Computed values

1. gas-phase dissociative electron attachment e⁻ + Zr(OMe)4(PH3) → Zr(OMe)4⁻ + PH3: r2SCAN-D4//ωB97X-D3(BJ) (remark: not checked against measurements) minimum energy thermochemically required for the reaction at 0 K 0.46 eV
2. monoclinic ZrO2 [P21/c], Ti on Zr's site next to interstitial O, charge -1, spin 1/2, about C1 symmetry, nucleus: O with 3 Zr at 2.05 to 2.18 Å, 2.53 Å from the atom with the most spin: PBEsol on HSE06 geometries (remark: this charge is never the stable one) Fermi contact hyperfine coupling a_iso of ¹⁷O -5.94 MHz, anisotropic part b of the ¹⁷O hyperfine interaction (A∥ = a_iso + 2b) -7.39 MHz, Voronoi spin population of the atom 0.045 electrons
3. clean (110) surface of molybdenum, surface Mo atom (bonded to 10 Mo, and to 2 O of the adsorbate; 0.2 Å above the adsorbate-free surface's top heavy atom) beside intact adsorbed Ru(acac)3, adsorbate coverage of 0.65 per nm²: r2SCAN+rVV10 (remark: partly dissociated, with a bond stretched by over 18%; at best metastable, as a reacted form is lower) smallest bond length d(Mo–Mo) 2.66 Å, maximum Mo–Mo bond length 3.37 Å, minimum Mo–O bond distance to the adsorbed species 2.23 Å, d_max(Mo–O) to the adsorbate 2.58 Å
4. gaseous Hf(NMe2)3(O2CH), name: tris(dimethylamido)(formato)hafnium: ωB97M-V//ωB97X-D3(BJ) N 2p component of the MO emptied upon vertical ionization 68 %, H 1s component of the MO emptied upon vertical ionization 17 %, Hf 5d component of the MO emptied upon vertical ionization 9 %, r_rms of the orbital vacated on vertical ionisation 1.6 Å
5. amorphous In-Ga-Zn oxide (In:Ga:Zn = 1:2:1), O atom (bonded to 2 Ga and 1 Zn; 3.97 Å from the defect) at an O vacancy holding one H (charge +1; as H on metal; the missing O was bonded to 2 Ga and 1 Zn; nearest metals Ga at 1.7 Å, Zn at 2.2 Å, Ga at 2.9 Å, Ga at 3.0 Å and Zn at 3.3 Å): DFT-r2SCAN (remark: not checked against measurements; a learned potential made the glass; includes a lasting rearrangement of the glass; without the cell's charged background, about 0.2 eV higher per unit of positive charge; with the core hole its sign may differ) initial-state O 1s core-level binding energy shift relative to the O average in the defect-free film -0.28 eV, defect-induced initial-state shift in the O 1s binding energy of the same atom 0.34 eV
6. freestanding Hf0.5Zr0.5O2 membrane with (011) faces and 4 cation layers, derived from the polar oIII polymorph (Pca2_1), polar axis: c, ordering: alternate Hf and Zr planes, cell area: 37 Å², adsorbed per face: 3 H2O/cell, positive-to-negative face transfer: 1 H⁺/cell: r2SCAN+rVV10 (remark: not checked against measurements; some molecules are loosely bound and turn easily; sensitive to the arrangement of H; the k-mesh can miss a band edge) electron affinity of the P− face measured from the bulk EC 2.04 eV
7. niobium(III) nitride [P-6m2], Li_{i} diffusion: PBEsol on r2SCAN geometries (remark: not checked against measurements) Em (3D) 4.96 eV, solution energy at the highest saddle point, relative to bulk Li 7.62 eV
8. polar orthorhombic (Pca21) ZrO2 with C on 3.12% of the anion sites and compensating vacancies on 3.12% of the O sites, stress-free, Zr32C2O60 cell, single domain, axis 1 the long one and 3 along the polarization as counted from fluorite: DFT-PBEsol (remark: not checked against measurements) second-order elastic constant C44 68 GPa, second-order elastic constant C55 70 GPa, second-order elastic constant C66 98 GPa
9. amorphous Ga-Zn oxide (Ga:Zn = 1:2), Ga atom (neighbours O at 1.83, 1.90 and 1.91 Å; nearest metal Ga at 3.12 Å; 1.72 Å from the defect) with the most spin in its sphere at an O vacancy holding one H (charge 0; as H on metal; the missing O was bonded to 3 Ga; nearest metals Ga at 1.7 Å, Ga at 1.9 Å, Ga at 2.3 Å, Zn at 3.4 Å and Zn at 3.7 Å): HSE06 on r2SCAN geometries (remark: a learned potential made the glass; it may ionize in a larger cell; this form is never the stable one in HSE06) s-orbital spin population in the atom's PAW sphere 0.166 electrons, p-projected spin density integrated over the atomic PAW sphere 0.104 electrons, d contribution to the atomic spin moment inside the PAW sphere 0.005 electrons
10. the gas-phase dissociation La(NEtMe)2(OH) → La(NEtMe)(OH) + NEtMe: ωB97M-V//ωB97X-D3(BJ) (remark: not checked against measurements) D_0 3.44 eV
11. clean GaN(10-10), ordered monolayer of the carboxylic acid C19H38O2 (R-COOH → RCOO* + H*, R = octadecyl, H* on a surface anion), coverage 2.43 molecules nm⁻², 2 per surface cell: rev-vdW-DF2 (remark: this kind of calculation missed its lab check; such tilts were far too large) mean tilt angle θ of the tails relative to the surface normal 65 deg
12. pristine anatase TiO2(101), ordered monolayer of the carboxylic acid C8H8O2 (R-COOH → RCOO* + H*, R = benzyl, H* on a surface anion), coverage 3.45 molecules nm⁻², 2 per surface cell: rev-vdW-DF2 (remark: not checked against measurements) energy of reaction per attached molecule starting from the unfunctionalised substrate and the gas (negative if downhill) -1.71 eV, ΔE_rxn per unit area (vs uncoated surface + gas, negative if exothermic) -5.9 eV/nm²
13. amorphous InGaZnO_x (In/Ga/Zn molar ratio 1/1/2), Zn atom (bonded to 4 O; 3.12 Å from the defect) at an O vacancy with one H 3.1 Å away (charge -1; as H on metal; the missing O was bonded to 1 In, 1 Ga and 2 Zn; the metals nearest to the vacant site are In at 1.7 Å, In at 2.1 Å, Zn at 2.2 Å, Ga at 2.7 Å and Zn at 3.2 Å): LAK on r2SCAN geometries (remark: such values missed their lab check; a learned potential made the glass; metals trap two of the electrons, and in HSE06 such forms are almost never as stable as charge +1; includes a lasting rearrangement of the glass) ⁶⁷Zn C_Q -16.2 MHz
14. reaction H2* + O* → OH* + H* on Si-terminated Mo3Si(110) precovered with 14.8 O per nm², slab cell with a surface area of 1.35 nm²: harmonic transition-state theory on rev-vdW-DF2 (remark: this method missed its lab check on clean surfaces' barriers; the surface itself rearranges; the layer rearranges into a higher form than its reference, and a lower one may exist; the layer has a lower arrangement that the search missed; may be too fast, as any rise to the separated fragments isn't counted) log10 of the reverse rate coefficient in s⁻¹ per surface site at 300 °C, for unit coverages of the reacting species -10.4
15. fcc Cu Σ5(001) twist GB with Co solute, Cu-site substitution, solute areal density 3.13 nm⁻²: DFT-r2SCAN nearest-neighbor Co-Cu distance (shortest) 2.58 Å, net Bader charge of the Co solute atom 0.24 e, additional expansion perpendicular to the boundary plane vs. the clean boundary 0.00 Å, local magnetic moment on the Co solute 1.93 Bohr magnetons
16. interstitial H near Si3N4-covered polar faces of GaN, Ga-face (0001) GaN against a-Si3N4, interface 1, 5.0 Å into the amorphous side, neighbours 1 N (charge +1) or 1 Si (charge -1): DFT-HSE06 (remark: one site in one model) integrated spin density in charge state 0 1 Bohr magnetons, d_min of the H atom (bond to Si, q = 0) 1.510 Å, IAO atomic charge of H for the defect in charge state 0 -0.20 e, max. Hirshfeld spin per atom (N, q = 0) 0.62 Bohr magnetons
17. solid Ru(C11H17)(C7H5F6) (C11H17 has SMILES CCc1c(C)c(C)[c-](C)c1C, C7H5F6 has SMILES C=C(C=C([CH2-])C(F)(F)F)C(F)(F)F), molecular crystal structure, sp. gr. P21, primitive cell containing 2 f.u.: rev-vdW-DF2 (remark: this method missed its lab check on differences between like compounds; probably too high, as the crystal has no thermal expansion or disorder) subl. entropy (298 K, 1 bar) 209 J/(mol K)
18. Ti2AlC [P63/mmc], Zr migration by the vacancy mechanism, on Al's site, paired with a vacancy of Al: PBEsol on r2SCAN geometries (remark: the same calculation in r2SCAN missed its lab check; an upper bound) extrinsic diffusion activation energy (fixed vacancy concentration) 0.87 eV
19. (100) face of β-ZrF4, ligand transfer F* + CH3COCl → Cl* + CH3COF, which hands Cl to a top Zr atom (originally bonded to 6 F), 1.54 nm² slab cell: r2SCAN+rVV10 (remark: not checked against measurements) initial-state adsorption energy E_ads (negative values indicate binding) -1.31 eV, ΔE_rxn (separated reactants → separated products) 0.09 eV, E(adsorbed products) − E(separated reactants) -0.43 eV, ΔE_des of the gaseous product 0.52 eV
20. hafnon (hafnium(IV) silicate), defect pair of antisite silicon on the hafnium sublattice and an aluminum atom occupying a silicon lattice site (SiHf–AlSi), charge -2, spin 1/2, about C1 symmetry, nucleus: Al with 4 O at 1.72 to 1.75 Å, part of the defect, 3.34 Å from the atom with the most spin: PBEsol on HSE06 geometries aluminum-27 nuclear quadrupole coupling eQV_zz/h -9.05 MHz, Voronoi spin population of the atom 0.002 electrons
21. bare r-SnO2(110) (rutile phase), O atom (in C5H7O2; bonded to C, and to Sn of the surface; one of 2 alike) of reacted acetylacetone (enol) (split into C5H7O2 (on Sn) and H (on O)), adsorbate coverage of 0.78 per nm²: HSE06 ΔSCF on r2SCAN+rVV10 geometries (remark: its lab check passed, but had no case like this; other products may be lower) BE(O 1s) relative to E_vac of the surface prior to adsorption (single-line experimental calibration) 537.76 eV, O 1s core-level shift with respect to the substrate line 0.76 eV
22. titanium monosilicide [Pnma], cleavage on the (001) plane, isotypic with FeB, axes ordered b < c < a, fracture between layers 1.28 Å apart, Ti exposed on both fracture faces: DFT-r2SCAN bonds cut per unit area of the cleavage plane 33.8 per nm², elastic stiffness C′_33 (x′_3 along the plane normal) 324 GPa
23. amorphous InGaZnO_x (In/Ga/Zn molar ratio 3/1/1), O atom (bonded to 3 In and 1 Zn; 2.80 Å from the defect) at an O vacancy holding one H (charge -1; as H on metal; the missing O was bonded to 4 In; nearest metals In at 2.1 Å, In at 2.1 Å, In at 2.5 Å, In at 2.6 Å and In at 2.8 Å): HSE06 on r2SCAN geometries (remark: such values missed their lab check; a learned potential made the glass; it may ionize in a larger cell; metals trap two of the electrons, and in HSE06 such forms are almost never as stable as charge +1) ¹⁷O quadrupole coupling constant (C_Q) -1.70 MHz
24. amorphous In-Ga-Zn oxide (In:Ga:Zn = 1:3:6), O atom (bonded to 1 In and 2 Zn; 3.41 Å from the defect) at interstitial H (charge -1; as a hydroxyl; nearest metals Zn at 2.6 Å, Zn at 2.6 Å, Zn at 2.6 Å, Ga at 2.7 Å and Zn at 2.7 Å): DFT-r2SCAN (remark: not checked against measurements; a learned potential made the glass; metals trap two of the electrons, and in HSE06 such forms are almost never as stable as charge +1; includes a lasting rearrangement of the glass; without the cell's charged background, about 0.2 eV higher per unit of positive charge; with the core hole its sign may differ) initial-state O 1s core-level binding energy shift relative to the O average in the defect-free film -0.49 eV, defect-induced initial-state shift in the O 1s binding energy of the same atom -0.34 eV